Simulation summary

| Crystal | Method | Remark | Thermochemical reaction threshold ΔE(0 K) [eV] |
|---|---|---|---|
| SeO + O⁻ channel of DEA to gaseous SeO2 | ωB97M-V//ωB97X-D3(BJ) | not checked against measurements | 2.50 |